Computed values

* Ti3Cr8Al (space group R3m): DFT (r2SCAN) free-carrier plasma energy without interband screening 3.57 eV, lowest bare plasma energy over all polarisations 3.03 eV, lowest plasmon energy 20.31 eV, plasmonic figure of merit −ε′/ε″ at 633 nm 0.10, total solar absorptance of an opaque surface 35 %, fraction of daylight transmitted by a 10-nm-thick film 12 %
* Zr₂CuSb₃ (space group P4̄m2, tetragonal): DFT (r2SCAN) free-carrier plasma energy without interband screening 3.58 eV, lowest bare plasma energy over all polarisations 1.79 eV, lowest plasmon energy 16.81 eV, total solar absorptance of an opaque surface 49 %, fraction of daylight transmitted by a 10-nm-thick film 31 %, width of the photon-energy range with hyperbolic dispersion 0.06 eV
* TaRu₆In₅ (space group Cmmm, orthorhombic): DFT (r2SCAN) free-carrier plasma energy without interband screening 4.28 eV, lowest bare plasma energy over all polarisations 3.85 eV, lowest plasmon energy 16.88 eV, total solar absorptance of an opaque surface 48 %, fraction of daylight transmitted by a 10-nm-thick film 24 %, width of the photon-energy range with hyperbolic dispersion 0.00 eV
* ScFeRuP2 (space group I-4m2): DFT (r2SCAN) free-carrier plasma energy without interband screening 4.05 eV, lowest bare plasma energy over all polarisations 3.53 eV, lowest plasmon energy 20.19 eV, total solar absorptance of an opaque surface 48 %, fraction of daylight transmitted by a 10-nm-thick film 32 %, width of the photon-energy range with hyperbolic dispersion 0.00 eV
* Y₂NiGa₂ (space group C2/m, monoclinic): DFT (r2SCAN) free-carrier plasma energy without interband screening 2.95 eV, lowest bare plasma energy over all polarisations 1.71 eV, lowest plasmon energy 13.77 eV, plasmonic figure of merit −ε′/ε″ at 633 nm 0.20, total solar absorptance of an opaque surface 45 %, fraction of daylight transmitted by a 10-nm-thick film 33 %
* Mg3Zn5 (space group Cmmm): DFT (r2SCAN) free-carrier plasma energy without interband screening 8.41 eV, lowest bare plasma energy over all polarisations 8.12 eV, lowest plasmon energy 11.95 eV, plasmonic figure of merit −ε′/ε″ at 633 nm 1.8, total solar absorptance of an opaque surface 12 %, fraction of daylight transmitted by a 10-nm-thick film 15 %
* VRu₄Ga₃ (space group I4/mmm, tetragonal): DFT (r2SCAN) free-carrier plasma energy without interband screening 4.52 eV, lowest bare plasma energy over all polarisations 4.01 eV, lowest plasmon energy 19.97 eV, total solar absorptance of an opaque surface 44 %, fraction of daylight transmitted by a 10-nm-thick film 14 %, width of the photon-energy range with hyperbolic dispersion 0.00 eV
* Ca₂La₂In₂N (space group I4₁/amd, tetragonal): DFT (r2SCAN) free-carrier plasma energy without interband screening 2.34 eV, lowest bare plasma energy over all polarisations 1.29 eV, lowest plasmon energy 11.21 eV, total solar absorptance of an opaque surface 48 %, fraction of daylight transmitted by a 10-nm-thick film 24 %, width of the photon-energy range with hyperbolic dispersion 0.00 eV
* BaNiRhP₂ (space group I4̄m2, tetragonal): DFT (r2SCAN) free-carrier plasma energy without interband screening 4.56 eV, lowest bare plasma energy over all polarisations 3.00 eV, lowest plasmon energy 13.29 eV, plasmonic figure of merit −ε′/ε″ at 633 nm 0.04, total solar absorptance of an opaque surface 48 %, fraction of daylight transmitted by a 10-nm-thick film 51 %
* LaAg4In2 (space group I4/mmm): DFT (r2SCAN) free-carrier plasma energy without interband screening 4.41 eV, lowest bare plasma energy over all polarisations 4.21 eV, lowest plasmon energy 9.92 eV, plasmonic figure of merit −ε′/ε″ at 633 nm 0.23, total solar absorptance of an opaque surface 37 %, fraction of daylight transmitted by a 10-nm-thick film 21 %
* Sr2Pd2Bi (space group C2/c): r2SCAN+rVV10 free-carrier plasma energy without interband screening 2.08 eV, lowest bare plasma energy over all polarisations 1.70 eV, lowest plasmon energy 10.89 eV, total solar absorptance of an opaque surface 52 %, fraction of daylight transmitted by a 10-nm-thick film 36 %, width of the photon-energy range with hyperbolic dispersion 0.00 eV
* Ti₂MnCo (space group P4/mmm, tetragonal): DFT (r2SCAN) free-carrier plasma energy without interband screening 4.17 eV, lowest bare plasma energy over all polarisations 3.97 eV, lowest plasmon energy 10.49 eV, total solar absorptance of an opaque surface 43 %, fraction of daylight transmitted by a 10-nm-thick film 11 %, width of the photon-energy range with hyperbolic dispersion 0.00 eV
* Ti₂MoNi (space group P4/mmm, tetragonal): DFT (r2SCAN) free-carrier plasma energy without interband screening 4.97 eV, lowest bare plasma energy over all polarisations 4.33 eV, lowest plasmon energy 15.51 eV, total solar absorptance of an opaque surface 37 %, fraction of daylight transmitted by a 10-nm-thick film 12 %, width of the photon-energy range with hyperbolic dispersion 0.00 eV
* YWB3 (space group P21/m): DFT (r2SCAN) free-carrier plasma energy without interband screening 3.71 eV, lowest bare plasma energy over all polarisations 3.45 eV, lowest plasmon energy 20.01 eV, total solar absorptance of an opaque surface 47 %, fraction of daylight transmitted by a 10-nm-thick film 28 %, width of the photon-energy range with hyperbolic dispersion 0.00 eV
* Zr₄VFe₅ (space group P4/mmm, tetragonal): DFT (r2SCAN) free-carrier plasma energy without interband screening 3.75 eV, lowest bare plasma energy over all polarisations 2.14 eV, lowest plasmon energy 17.12 eV, total solar absorptance of an opaque surface 41 %, fraction of daylight transmitted by a 10-nm-thick film 22 %, width of the photon-energy range with hyperbolic dispersion 0.00 eV
* Y5BiP4 (space group R-3m): DFT (r2SCAN) free-carrier plasma energy without interband screening 2.47 eV, lowest bare plasma energy over all polarisations 0.67 eV, lowest plasmon energy 16.05 eV, total solar absorptance of an opaque surface 62 %, fraction of daylight transmitted by a 10-nm-thick film 40 %, width of the photon-energy range with hyperbolic dispersion 0.13 eV
* CsLiTe2 (space group I-42d): r2SCAN+rVV10 free-carrier plasma energy without interband screening 3.08 eV, lowest bare plasma energy over all polarisations 0.05 eV, lowest plasmon energy 1.82 eV, width Δ(ħω) of the transparency band above the plasmon 0.17 eV, total solar absorptance of an opaque surface 62 %, fraction of daylight transmitted by a 10-nm-thick film 84 %
* Ag3Zn4 (space group P63/m): DFT (r2SCAN) free-carrier plasma energy without interband screening 7.39 eV, lowest bare plasma energy over all polarisations 6.68 eV, lowest plasmon energy 9.48 eV, plasmonic figure of merit −ε′/ε″ at 633 nm 2.2, total solar absorptance of an opaque surface 19 %, fraction of daylight transmitted by a 10-nm-thick film 36 %
* HfNiRhZn (space group F4̄3m, cubic): DFT (r2SCAN) free-carrier plasma energy without interband screening 5.28 eV, lowest plasmon energy 14.74 eV, total solar absorptance of an opaque surface 44 %, fraction of daylight transmitted by a 10-nm-thick film 34 %, mean imaginary part of the interband dielectric function from 800 to 2500 nm 24
* LaIrGe (space group P6₃/mmc, hexagonal): DFT (r2SCAN) free-carrier plasma energy without interband screening 4.06 eV, lowest bare plasma energy over all polarisations 3.38 eV, lowest plasmon energy 13.97 eV, plasmonic figure of merit −ε′/ε″ at 633 nm 0.04, total solar absorptance of an opaque surface 43 %, fraction of daylight transmitted by a 10-nm-thick film 33 %
* Ti₂Au₈Zn (space group C2/m, monoclinic): DFT (r2SCAN) free-carrier plasma energy without interband screening 3.44 eV, lowest bare plasma energy over all polarisations 2.99 eV, lowest plasmon energy 11.27 eV, total solar absorptance of an opaque surface 43 %, fraction of daylight transmitted by a 10-nm-thick film 21 %, width of the photon-energy range with hyperbolic dispersion 0.00 eV
* LaNi2 (space group I41/amd): DFT (r2SCAN) free-carrier plasma energy without interband screening 2.96 eV, lowest bare plasma energy over all polarisations 2.17 eV, lowest plasmon energy 9.70 eV, total solar absorptance of an opaque surface 42 %, fraction of daylight transmitted by a 10-nm-thick film 17 %, width of the photon-energy range with hyperbolic dispersion 0.00 eV
* InGaSn (space group Fmmm): DFT (r2SCAN) free-carrier plasma energy without interband screening 8.48 eV, lowest bare plasma energy over all polarisations 7.89 eV, lowest plasmon energy 12.48 eV, plasmonic figure of merit −ε′/ε″ at 633 nm 1.8, total solar absorptance of an opaque surface 12 %, fraction of daylight transmitted by a 10-nm-thick film 10 %
* Hf₃Zn₂Ga₄ (space group C2/m, monoclinic): DFT (r2SCAN) free-carrier plasma energy without interband screening 3.25 eV, lowest bare plasma energy over all polarisations 2.57 eV, lowest plasmon energy 16.27 eV, total solar absorptance of an opaque surface 46 %, fraction of daylight transmitted by a 10-nm-thick film 24 %, width of the photon-energy range with hyperbolic dispersion 0.00 eV